Computed values

| Compound | Symmetry | System | Functional | Remark | Result |
|---|---|---|---|---|---|
| WGeSi | I4mm | Cu$_{Si}$ defect, substitution level 1/9 | DFT (PBEsol) | - | density of states within about 0.4 eV of the Fermi level 0.294 states/eV per atom |
| Mn$_3$Co$_3$Pt$_2$ | P4mm | - | DFT (PBEsol) | not the ground state | density of states within about 0.4 eV of the Fermi level 1.115 states/eV per atom; spin polarisation near the Fermi level -29.14 %; largest spin moment on one atom 3.464 μB |
| NbWS$_2$Se$_2$ | P$\bar{6}$m2 | neutral Va$_{W}$ defect, 24-atom supercell | DFT-LDA | - | density of states within about 0.4 eV of the Fermi level 0.742 states/eV per atom |
| ordered W$_{0.875}$Mo$_{0.125}$ | P$\bar{4}$m2 | Zr$_{W}$ defect (site 2 of 3), doped with 14.3% zirconium | DFT (PBE) | - | density of states within about 0.4 eV of the Fermi level 0.617 states/eV per atom |
| tetragonal tungsten disilicide | I4/mmm | - | MS2 | - | density of states within about 0.4 eV of the Fermi level 0.130 states/eV per atom |
| LiAg$_7$ | Fm$\bar{3}$m | - | DFT (r2SCAN) | - | density of states within about 0.4 eV of the Fermi level 0.284 states/eV per atom |
| ordered W$_{0.5}$Mo$_{0.5}$N | P6$_3$/mmc | neutral Va$_{Mo}$ defect, 32-atom supercell | DFT (PBEsol) | doubtful: the average over energy may be far from the value at the Fermi level itself, and can even change the other way | density of states within about 0.4 eV of the Fermi level 0.362 states/eV per atom |
| NiMn | P4/mmm | - | r2SCAN+rVV10 | doubtful | density of states within about 0.4 eV of the Fermi level 0.667 states/eV per atom |
| CrFeN$_2$ | P3m1 | S$_{N}$ defect (next to 1 Cr and 3 Fe), doped with 25% sulfur | RPBE | - | density of states within about 0.4 eV of the Fermi level 0.665 states/eV per atom; spin polarisation near the Fermi level -9.98 %; net spin moment of the cell 4.228 μB; largest spin moment on one atom 1.705 μB |
| Sc3P2 | P4/m | As substituting for P (8-fold site), 12.5% As | DFT (r2SCAN) | - | density of states within about 0.4 eV of the Fermi level 0.777 states/eV per atom |
| ScInZr$_2$N$_4$ | R3m | Cd$_{In}$ defect, substitution level 1/4 | DFT (PBEsol) | - | density of states within about 0.4 eV of the Fermi level 0.188 states/eV per atom |
| Au$_3$CuNi$_2$Sn$_2$ | Amm2 | Co$_{Cu}$ defect, substitution level 1/4 | DFT (PBEsol) | - | density of states within about 0.4 eV of the Fermi level 0.568 states/eV per atom; spin polarisation near the Fermi level -11.33 %; net spin moment of the cell 1.54 μB; largest spin moment on one atom 1.230 μB |
| ordered Hf$_{0.25}$Ti$_{0.75}$Si$_2$ | C2 | - | DFT (PBE) | - | density of states within about 0.4 eV of the Fermi level 0.274 states/eV per atom |
| MoReS$_2$Se$_2$ | P1 | - | DFT-LDA | - | density of states within about 0.4 eV of the Fermi level 0.403 states/eV per atom |
| Cu$_2$Al$_3$ | P$\bar{3}$m1 | neutral C$_{i}$ defect, 30-atom supercell | RPBE | - | density of states within about 0.4 eV of the Fermi level 0.288 states/eV per atom |
| Pb$_2$ZrTaO$_6$ | P4/mmm | N$_{O}$ defect (next to 2 Ta), doped with 8.33% nitrogen | DFT (PBEsol) | - | density of states within about 0.4 eV of the Fermi level 0.335 states/eV per atom |
| PtTe | R$\bar{3}$m | Sb$_{Te}$ defect, doped with 12.5% antimony | DFT (PBE) | - | density of states within about 0.4 eV of the Fermi level 0.461 states/eV per atom |
| WRe3B8 | Cm | neutral Re vacancy (site 1 of 2), 24-atom cell | optB88-vdW | - | density of states within about 0.4 eV of the Fermi level 0.300 states/eV per atom |
| Au$_3$Cu | P4/mmm | Cd$_{Cu}$ defect, substitution level 1/8 | PBE+D3(BJ) | - | density of states within about 0.4 eV of the Fermi level 0.288 states/eV per atom |
| PdTeSe | P3m1 | - | DFT (PBE) | - | density of states within about 0.4 eV of the Fermi level 0.410 states/eV per atom |
| Sr$_2$MgReO$_6$ | Fm$\bar{3}$m | - | DFT (PBEsol) | doubtful | density of states within about 0.4 eV of the Fermi level 0.370 states/eV per atom; spin polarisation near the Fermi level 3.99 % |
| HfNbAlC | P$\bar{3}$m1 | Sc$_{Hf}$ defect, doped with 25% scandium | DFT (PBEsol) | - | density of states within about 0.4 eV of the Fermi level 0.403 states/eV per atom |
| lutetium mononitride (LuN) | I4/mmm | -0.8% biaxial strain in the (001) plane | WC | - | density of states within about 0.4 eV of the Fermi level 0.059 states/eV per atom |
| Ru$_2$CoAl$_3$ | Cmmm | neutral Va$_{Al}$ defect (14-fold site), 24-atom supercell | DFT-LDA | doubtful | density of states within about 0.4 eV of the Fermi level 0.858 states/eV per atom |